DFT results

* W2MoS3Se3 (Cm): PBE+D3(BJ) avg. interlayer spacing 6.236 Å
* Pb3GeSi3C5 (P3m1), Sb_Pb defect (site 1 of 3), site fraction 1/9: DFT-PBE substitutional energy -0.39 eV